DFT results

DFT (PBEsol) run on cubic ordered SrSe₀.₂₅S₀.₇₅ (Pm-3m) finished: speed of sound (longitudinal, polycrystalline) = 4.896 km s⁻¹, vt (polycrystal) = 2.888 km s⁻¹, elastic Debye temperature θD = 315.6 K
PBE+D3(BJ) run on I-AuBr (I41/amd), Cd substituting for Au, 6.25% Cd (remark: doubtful) finished: total spin magnetic moment of the cell = 0.242 μ_B, largest atomic spin magnetic moment = 0.046 μ_B
PET-OMat-S+D3(BJ) (machine-learned potential) run on monoclinic ordered Ga₀.₅Al₀.₅P (Cm), neutral vacancy on the Ga sublattice (V_Ga) (site 2 of 2), 32-atom supercell, elemental reference states finished: ΔEf = 4.46 eV
r2SCAN meta-GGA run on orthorhombic ordered Hf₀.₂₅Ti₀.₇₅O₂ (Immm) finished: ΔHf = -3.48 eV/atom